DFT results

PBEsol predicts that monoclinic ordered Ge0.75Si0.25 (C2/m) ((100)-plane biaxial strain: -1.6%) has a longest distance from Ge to its first shell of neighbours of 2.447 Å and a strain normal to the (100) plane of 0.680 %.